Simulation summary

Calculations on the yttrium gallium aluminum nitride YGa2AlN4 (Pm) ((001) in-plane biaxial strain of -0.8%) with DFT (LDA) yield a calculated smallest direct gap of 1.863 eV. With HSE06@PBE, we obtain for In6Se5S (Cm) a calculated smallest direct gap of 0.934 eV. Calculations on GeZrO4 (P21/m) (+2% uniaxial strain along [010], other dimensions held) with DFT-PBE yield a calculated smallest direct gap of 3.908 eV. Calculations on ZnCd5SSe5 (Cm) (+2.4% [010] uniaxial strain, lateral dimensions fixed) with HSE06@PBE yield a calculated smallest direct gap of 1.398 eV. With HSE06@PBE, we obtain for a 2D sheet of Hf3Se5S (under an in-plane biaxial strain of +1.6%) a calculated smallest direct gap of 2.509 eV. Calculations on MoWS3Se (P3m1) ((0001) in-plane biaxial strain of -0.5%) with HSE06@PBE yield a calculated smallest direct gap of 2.355 eV. Calculations on AlInPSb (Pmm2) with HSE06@PBE yield a calculated smallest direct gap of 0.842 eV. With PBE0@PBE, we obtain for a 2D sheet of GeP (under an in-plane biaxial strain of +1%) a calculated smallest direct gap of 3.101 eV. Calculations on GaAlBN3 (P63mc) with optB88-vdW yield a calculated smallest direct gap of 1.794 eV. With DFT-PBE, we obtain for ordered Hf0.75Zr0.25O2 (Amm2) (+1.6% uniaxial deformation along [100]) a calculated smallest direct gap of 4.427 eV. Calculations on the tin molybdenum sulfide SnMoS4 (P-6m2) (+3% uniaxial deformation along [0001]) with HSE06@PBE yield a calculated smallest direct gap of 1.537 eV. Calculations on the lead tin carbide PbSn2C3 (P3m1) (-3% [0001] uniaxial strain, lateral dimensions fixed) with HSE06@PBE yield a calculated smallest direct gap of 0.818 eV.